First-principles data

α-PbO2-type TiO2 with 1 Er for Ti and 1 Ta for Ti in 16 formula units, lowest arrangement found, stress-free; DFT (LDA) (remark: the same calculation in r2SCAN+rVV10 missed its lab check; the rutile cell can't hold a distortion that may lower it; these methods wrongly put other TiO2 phases below rutile; the α-PbO2-type cell's phonons weren't tested); energy relative to the rutile phase: -50.6 meV per formula unit
anatase TiO₂ supercell of 16 formula units with 1 In and 1 P substituting for Ti, lowest arrangement found, stress-free; HSE06 on r2SCAN+rVV10 geometries (remark: the same calculation in r2SCAN+rVV10 missed its lab check; these methods wrongly put other TiO2 phases below rutile); energy relative to the rutile phase: -106.5 meV per formula unit